Compound	Space group	Case	Functional	Remark	Result
Pd$_8$Pt$_3$Mg$_2$	P-1	(010) surface plane, 17.7 Å thick film	HSE06	-	E$_{vac}$ − E$_F$ 4.45 eV
Al$_8$IrTi$_2$	P4/mmm	-	r2SCAN+D3(BJ)-ATM	-	calculated energy band gap 0.00 eV
NiZrSi	Pnma	neutral interstitial phosphorus (P$_\text{i}$), periodic cell with 24 atoms	PBEsol	-	mean density of states in a window of roughly ±0.4 eV centred on E$_F$ 0.490 states/eV per atom
MnTi$_2$Te$_6$	P-3m1	neutral native manganese interstitial (Mn$_\text{i}$), periodic cell with 36 atoms	HSE06	doubtful	net spin magnetisation per cell 16.15 μ_B; maximum local spin moment 4.290 μ_B
orthorhombic copper germanium selenide	Imm2	(010) surface plane, 5.8 Å thick film	LDA	doubtful: it includes the strain energy of another functional's geometry	surface energy 0.47 J/m²
Zn$_5$Hg$_2$Te$_7$	I-4m2	-	DSH	-	calculated largest gap near E$_F$ 1.452 eV; calculated electronic gap between occupied and empty levels 1.452 eV
RhCo$_5$Mo$_2$	Amm2	-	HSE06	-	calculated energy band gap 0.00 eV
Sn$_5$Ge$_3$Si$_4$	P3m1	neutral tin vacancy defect (Vac$_\text{Sn}$) (site 5 of 5), 36-site supercell, all Δμ = 0 relative to the elemental phases	r²SCAN	doubtful: a label or description may not fit the structure that was computed	defect formation energy 0.33 eV
Sn$_4$PtIrCaSr	Amm2	-	PBEsol	-	mean density of states in a window of roughly ±0.4 eV centred on E$_F$ 0.378 states/eV per atom; shear modulus (VRH average) 34.90 GPa; E$_{Hill}$ 90.06 GPa; ω$_{max}$(Γ) of the simulation cell 181.4 cm^-1; mixing energy relative to Sr$_2$IrPtSn$_4$ and Ca$_2$IrPtSn$_4$ in the Amm2 structure 1.599 meV/atom; Poisson's ratio ν$_H$ in the Hill approximation 0.290
AgAu$_2$Mg$_2$	P4/mbm	silver-site indium (In$_\text{Ag}$), 1 out of 8	r²SCAN	-	a 7.512 Å; unit cell dimension c 3.277 Å; average nearest-neighbor distance at the 14-coordinate dopant site 3.244 Å; relative variation of the volume per atom 0.575 %
InV$_4$C$_2$As	P-6m2	(11-20) surface plane, 4.5 Å thick film	PBEsol+DMFT	-	max. long-lived d moment (PM state) 0.257 μ_B; largest instantaneous d-electron local moment 1.827 μ_B; mass enhancement factor 1.219
cubic antiperovskite Sr$_3$NBi	-	nitrogen-site germanium (Ge$_\text{N}$), 1 out of 7	HISS	-	calculated electronic gap between occupied and empty levels 0.525 eV
Y3GaSe4S2	P1	-	Hartree-Fock	doubtful: it includes the strain energy of another functional's geometry	mixing energy relative to Y$_3$GaS$_6$ and Y$_3$GaSe$_6$ in the Cmc21 structure 7.089 meV/atom
Ti$_2$ZrHfAs$_2$	I4mm	neutral titanium-on-zirconium antisite defect (Ti$_\text{Zr}$), 30-site supercell, all Δμ = 0 relative to the elemental phases	PBEsol	-	defect formation energy 0.60 eV
Ru$_2$NbTi	P4/mmm	neutral titanium-on-niobium antisite defect (Ti$_\text{Nb}$), periodic cell with 32 atoms	HSE06	-	mean density of states in a window of roughly ±0.4 eV centred on E$_F$ 0.501 states/eV per atom
Ti$_5$Ge	Cmmm	(100) surface plane, 5.8 Å thick film	r2SCAN+SOC	-	mean density of states in a window of roughly ±0.2 eV centred on E$_F$ 1.119 states/eV per atom
Ga$_3$P$_2$As	Cc	(010) surface plane, 5.8 Å thick film	PBEsol	-	valence band maximum below the vacuum level 5.29 eV
SnNbHf	I4/mmm	(100) surface plane, 6.0 Å thick film	r²SCAN	-	E$_{vac}$ − E$_F$ 4.32 eV
ordered WS$_{1.5}$Te$_{0.5}$	P2/m	-	MACE-MPA-0+D3(BJ) (machine-learned potential)	-	heat of formation -0.70 eV atom⁻¹
ZrTiTeSe2S	P2/m	-	r2SCAN+D3(BJ)	-	mean density of states in a window of roughly ±0.4 eV centred on E$_F$ 0.261 states/eV per atom; mixing energy relative to ZrTiSe$_2$S$_2$ and ZrTiTe$_2$Se$_2$ in the P2/m structure 10.85 meV/atom
cubic antiperovskite Ca3GeO	Pm-3m	Te substituting for Ge, 1 in 8	r²SCAN	doubtful: the k-mesh, or the interpolation on it, may be too coarse	ΔE$_{sub}$ -0.37 eV
VW3Cr4	P4/mmm	-	PBEsol	-	heat of formation -0.01 eV atom⁻¹
Al$_3$V$_5$	I-4m2	(100) surface plane, 3.7 Å thick film	PET-OMAD-S (machine-learned potential)	-	surface energy 2.15 J/m²
ZnCdMgSe$_3$	P6$_3$mc	neutral zinc-on-cadmium antisite defect (Zn$_\text{Cd}$), 36-site supercell, all Δμ = 0 relative to the elemental phases	PET-MAD-S 1.6 (machine-learned potential)	-	defect formation energy -0.26 eV